Simulation summary

| Formula | Symmetry | System | Method | Remark | Result |
|---|---|---|---|---|---|
| Co5Ru3Si8 | R3, rhombohedral | V_Co⁰ defect (next to 7 Si), 32-atom supercell, referenced to the pure elements | r²SCAN | - | E_form 1.08 eV |
| Al3CuY3Ge2 | P-62m, hexagonal | - | LDA | doubtful: it includes the strain energy of another functional's geometry | E_f -0.74 eV atom⁻¹ |
| Sn6SiO8 | F-43m, cubic | - | PBEsol | - | B0 42 GPa |
| HfNbAu | P4/nmm | (100) surface, 5.1 Å film | SevenNet-0 (machine-learned potential) | - | surface energy per unit area 1.89 J/m2 |
| AlCaAsO | P6_3mc, hexagonal | - | PBEsol | - | cell volume per atom 18.3 Å3/atom |
| hcp Ca | - | (0001) facet, 9.6 Å thick | r2SCAN+D4 | doubtful: it includes the strain energy of another functional's geometry | surface energy per unit area 0.52 J/m2 |
| Co2Si3 | P-3m1, trigonal | (0001) facet, 4.6 Å thick | SevenNet-l3i5 (machine-learned potential) | - | surface energy per unit area 1.15 J/m2 |
| MoW2 | I4/mmm, tetragonal | - | r2SCAN+SOC | - | cell volume per atom 15.8 Å3/atom |